Computed values

| formula | system | functional | remark | ⁷¹Ga quadrupole coupling C_Q (eQV_zz/h) [MHz] | electric field gradient asymmetry parameter |
|---|---|---|---|---|---|
| amorphous InGaZnO4 of low density (4.75 g/cm³) | Ga atom (neighbours O at 1.81, 1.83 and 1.94 Å; H at 1.58 Å; nearest metal Zn at 3.06 Å; 1.58 Å from the defect) at an O vacancy holding one H (charge -1; as H on metal; the missing O was bonded to 1 In, 1 Ga and 1 Zn; nearest metals Zn at 1.6 Å, Ga at 2.0 Å, In at 2.5 Å, Ga at 3.2 Å and Zn at 3.7 Å) | HSE06 on r2SCAN geometries | such values missed their lab check; a learned potential made the glass; metals trap two of the electrons, and in HSE06 such forms are almost never as stable as charge +1 | 23.5 | 0.54 |